Calculated properties

CaCu₄P₂ (space group No. 14) by r2SCAN -> ρ_calc 5.71 g/cm^3, E_hull (compound itself excluded from the hull) 34 meV atom⁻¹, atomization energy per atom 3.97 eV atom⁻¹, electronic density of states at the Fermi level N(EF) 0.20 per eV per atom
ErZnAl (space group No. 194) by r2SCAN -> ρ_calc 7.20 g/cm^3, E_hull (compound itself excluded from the hull) 27 meV atom⁻¹, electronic density of states at the Fermi level N(EF) 0.60 per eV per atom
η-carbide-type Zr₃Zn₃O by r2SCAN -> ρ_calc 7.32 g/cm^3, E_hull (compound itself excluded from the hull) 14 meV atom⁻¹, atomization energy per atom 4.54 eV atom⁻¹, electronic density of states at the Fermi level N(EF) 0.60 per eV per atom
MnSnSb (space group Fmmm) by r2SCAN -> ρ_calc 7.52 g/cm^3, E_hull (compound itself excluded from the hull) 174 meV atom⁻¹, atomization energy per atom 2.97 eV atom⁻¹, electronic density of states at the Fermi level N(EF) 0.49 per eV per atom
TaNb₄Se₂S₂ (space group No. 12) by r2SCAN -> ρ_calc 7.93 g/cm^3, E_hull (compound itself excluded from the hull) 40 meV atom⁻¹, atomization energy per atom 5.85 eV atom⁻¹, electronic density of states at the Fermi level N(EF) 0.45 per eV per atom
CoSb2-type RhP₂ by r2SCAN -> ρ_calc 6.04 g/cm^3, E_hull (compound itself excluded from the hull) -38 meV atom⁻¹, atomization energy per atom 4.81 eV atom⁻¹; vs experiment: density = 6.12 g/cm³ (arsenopyrite, 298 K)
Ag₂HgSnTe₄ (space group No. 121) by r2SCAN+rVV10 -> ρ_calc 6.50 g/cm^3, E_hull (compound itself excluded from the hull) 18 meV atom⁻¹, atomization energy per atom 2.69 eV atom⁻¹, electronic density of states at the Fermi level N(EF) 0.01 per eV per atom
BaLaCuO2(BO3) (space group P4bm) by r2SCAN -> ρ_calc 6.12 g/cm^3, E_hull (compound itself excluded from the hull) -16 meV atom⁻¹, atomization energy per atom 6.09 eV atom⁻¹
Sm2Fe15Al2N3 (space group R-3m) by r2SCAN -> ρ_calc 7.32 g/cm^3, E_hull (compound itself excluded from the hull) 184 meV atom⁻¹, electronic density of states at the Fermi level N(EF) 0.41 per eV per atom
ZnGeF₆ (space group No. 148) by r2SCAN -> ρ_calc 4.44 g/cm^3, E_hull (compound itself excluded from the hull) -99 meV atom⁻¹, atomization energy per atom 3.98 eV atom⁻¹
NaAlTe₂ (space group No. 122) by r2SCAN+rVV10 -> ρ_calc 3.84 g/cm^3, E_hull (compound itself excluded from the hull) 8 meV atom⁻¹, atomization energy per atom 3.27 eV atom⁻¹
inverse spinel Mg₂SnO₄ (space group No. 74) by r2SCAN+rVV10 -> ρ_calc 4.80 g/cm^3, E_hull (compound itself excluded from the hull) 10 meV atom⁻¹, atomization energy per atom 5.18 eV atom⁻¹; vs experiment: Mg2SnO4 (Fd-3m): density = 4.74 g/cm³